Calculated properties

r²SCAN predicts that SrSc2S2Se2 (space group Cccm) has a hole effective mass mh* harmonically averaged over directions of 1.466 m0 and a highest Γ-point phonon frequency of the simulation cell of 381.6 cm⁻¹.

SevenNet-0 (machine-learned potential) predicts that SrAu2Sn (space group R-3m, #166) (remark: without LO-TO splitting) has a highest-frequency Γ mode without LO–TO splitting of 100 cm⁻¹.

r2SCAN+rVV10 predicts that Ba2SrNiO4 (space group C2/c, #15) has a heat of formation of -2.44 eV per atom.

rev-vdW-DF2 predicts that InTe (space group R3m, #160) (biaxially strained by -4.5% in the (0001) plane) has a total energy per atom referenced to zero strain of 29.80 meV atom⁻¹ and an average in-plane normal stress (+ tensile, − compressive) of -3.086 GPa.